At the PBEsol level, the band of the wag of NH2 bonded to Hf and Si (one mode per cell) at the reacting site after the step N-Hf(NH2)(NEtMe)2* + NH3 → N-Hf(NH2)2(NEtMe)* + HNEtMe (earlier: Hf(NEtMe)4 binds at N-H and loses NEtMe as HNEtMe, then NH3 replaces the grafted group's NEtMe with NH2, releasing HNEtMe) on β-Si<sub>3</sub>N<sub>4</sub>(0001) with 6.0 NH<sub>2</sub>/nm² and 6.0 NH/nm² (in-plane cell area of 1.5 nm²) (remark: not checked against measurements; the product may have lower forms; rough, from few k-points) shows an in-plane IR intensity per cell (x + y) of 240 km/mol. According to PBEsol, the band of the bend of OH bonded to Si (mixed with the Si-O stretch of OH bonded to Si; the 2nd highest in wavenumber of 3 such; one mode per cell) at the reacting site before the step Zr-O-H* + HfCl4 → Zr-O-HfCl3* + HCl (earlier: ZrCl4 binds at O-H and loses Cl as HCl, then H2O replaces the grafted group's Cl with OH, releasing HCl (three times)) on α-cristobalite SiO<sub>2</sub>(101) slab bearing 4.9 single silanols (≡Si-OH) per square nanometer of surface (in-plane cell area of 1.6 nm²) (remark: not checked against measurements) has an absolute IR intensity A per cell (E-field perpendicular to the surface) of 1.0 km/mol. At the PBEsol level, the band of the symmetric Ru-C stretch of CH3 bonded to three Ru (2 modes per cell) at the reacting site before the step AlMe2* → AlMe* + Me* (earlier: AlMe3 monomer dissociates at its bond to Me) on adsorbate-free Ru(0001) (in-plane cell area of 1.0 nm²) (remark: not checked against measurements; one Me had left the Al atom beforehand, which the equation doesn't show; other bonds also changed, which the equation doesn't show) shows an absolute IR intensity A per cell (E-field perpendicular to the surface) of 0.1 km/mol. At the rev-vdW-DF2 level, the band of the antisymmetric Mo-O stretch of O bonded to Ir and Mo (one mode per cell) at the reacting site before the step MoO2Cl* → MoO2* + Cl* (earlier: MoO2Cl2 dissociates at its bond to Cl) on adsorbate-free Ir(111) (in-plane cell area of 1.0 nm²) (remark: not checked against measurements) shows an absolute IR intensity A per cell (E-field perpendicular to the surface) of 0.0 km/mol. According to PBEsol, the band of the O-H stretch of hydrogen-bonded OH bonded to two Hf (one mode per cell) at the reacting site before the step O-H* + InMe3 → O-InMe2* + CH4 on hydroxylated monoclinic HfO2(-111), with 2.3 terminal OH and 2.3 bridging OH per nm² (1.3 nm² cell) (remark: not checked against measurements; rough, from few k-points) has an in-plane IR intensity per cell (x + y) of 2500 km/mol. According to r²SCAN+rVV10, the band of the bend of SiH bonded to three Si (the higher in wavenumber of 2 such; 2 modes per cell) at the reacting site after the step Si2H6(g) → SiH3* + SiH3* (at two bonded surface atoms (bare Ge and bare Ge)) on otherwise H-terminated Si(110) (in-plane cell area of 1.3 nm²) (remark: not checked against measurements; the product may have lower forms) has an absolute IR intensity A per cell (E-field perpendicular to the surface) of 0.0 km/mol. According to r²SCAN+rVV10, the band of the Ru-C stretch of C bonded to O and Ru (one mode per cell) at the reacting site after the step Ru(dmbd)(CO)3 → Ru(dmbd)(CO)2* + CO (dmbd = 2,3-dimethylbutadiene) on hydroxylated α-Al2O3(0001), with 15.3 bridging OH per nm² (1.4 nm² cell) (remark: not checked against measurements; the product may have lower forms; less sure, as it couples to atoms that were held) has an absolute IR intensity A per cell (E-field perpendicular to the surface) of 1.2 km/mol. According to r²SCAN+rVV10, the band of the bend of GeH bonded to Ge and two Si (2 modes per cell) at the reacting site after the step Si-H* + MoO2Cl2 → Si-MoO2Cl* + HCl on Si<sub>0.5</sub>Ge<sub>0.5</sub>(100)-(2×1):H (one H bonded to each dimer atom) (in-plane cell area of 1.2 nm²) (remark: not checked against measurements; one random arrangement of the alloy; the product may have lower forms) has an absolute IR intensity A per cell (E-field perpendicular to the surface) of 0.4 km/mol. According to PBEsol, the band of the N-C stretch of C bonded to two C and N (mixed with the C-C stretch of CH bonded to two C; one mode per cell) at the reacting site after the step aniline → NHPh* + H* (aniline dissociates at a bond to H) on adsorbate-free Cu(111) (in-plane cell area of 0.9 nm²) (remark: not checked against measurements; the product may have lower forms) has an absolute IR intensity A per cell (E-field perpendicular to the surface) of 1.7 km/mol. At the r²SCAN+rVV10 level, the band of the umbrella of CH3 bonded to Si (3 modes per cell) at the reacting site after the step SiMe3(NMe2) → SiMe3* + NMe2* on clean Ge(100)-p(2×2) with buckled dimers (in-plane cell area of 1.3 nm²) (remark: not checked against measurements; the product may have lower forms) shows an absolute IR intensity A per cell (E-field perpendicular to the surface) of 6.5 km/mol. According to PBEsol, the band of the symmetric Al-N stretch of N bonded to two Al and two C (mixed with the motion of the slab's own bonds; one mode per cell) at the reacting site after the step SiMe3* → SiMe2* + Me* (earlier: SiMe3(NMe2) dissociates at its bond to NMe2) on bare Al(111) (1.1 nm² cell) (remark: not checked against measurements; the product may have lower forms) has an absolute IR intensity A per cell (E-field perpendicular to the surface) of 1.4 km/mol. At the r²SCAN+rVV10 level, the band of the twist of SiH2 bonded to two O (one mode per cell) at the reacting site after the step O-SiH3* + H2O → O-SiH2(OH)* + H2 (earlier: SiH3(NiPr2) binds at O-H and loses NiPr2 as HNiPr2) on amorphous InGaZnO<sub>4</sub> surface model (OH coverage = 6.9 nm⁻²) (in-plane cell area of 1.2 nm²) (remark: not checked against measurements; one small patch, and a learned potential made the glass; the product may have lower forms) shows an absolute IR intensity A per cell (E-field perpendicular to the surface) of 0.1 km/mol. At the rev-vdW-DF2 level, the band of the bend of CH bonded to two C and W (mixed with the C-C stretch of CH bonded to two C and W; the 7th highest in wavenumber of 7 such; 3 modes per cell) at the reacting site after the step aniline → NHPh* + H* (aniline dissociates at a bond to H) on adsorbate-free W(110) (in-plane cell area of 1.1 nm²) (remark: not checked against measurements; the product may have lower forms) shows an absolute IR intensity A per cell (E-field perpendicular to the surface) of 4.8 km/mol. According to rev-vdW-DF2, the band of the symmetric Ta-N stretch of NH bonded to three Ta (mixed with the skeletal bend at NH bonded to three Ta; 11 modes per cell) on θ-TaN(0001), with a full layer of NH in the places of the next N (in-plane cell area of 0.9 nm²) (remark: not checked against measurements; an idealized termination) has an absolute IR intensity A per cell (E-field perpendicular to the surface) of 0.0 km/mol. At the r²SCAN+rVV10 level, the band of the twist of NH2 bonded to Mo and N (mixed with the rock of NH2 bonded to Mo and N; one mode per cell) at the reacting site after the step N2H4 → NHNH2* + H* (N2H4 dissociates at a bond to H) on half a monolayer of O in threefold-hollow sites on Mo(110), 2×1 (in-plane cell area of 1.1 nm²) (remark: not checked against measurements; the product may have lower forms) shows an absolute IR intensity A per cell (E-field perpendicular to the surface) of 0.0 km/mol. According to rev-vdW-DF2, the band of the Si-Si stretch of SiH bonded to two Cl and Si (mixed with the symmetric Si-Cl stretch of Cl bonded to Si; motion of the slab's own bonds; one mode per cell) at the reacting site after the step SiH2Cl2(g) → SiHCl2* + H* (at the two atoms of one dimer (bare Si and bare Si)) on clean Si<sub>0.75</sub>Ge<sub>0.25</sub>(001)(2×1) (in-plane cell area of 2.4 nm²) (remark: not checked against measurements; the product may have lower forms) has an absolute IR intensity A per cell (E-field perpendicular to the surface) of 6.7 km/mol.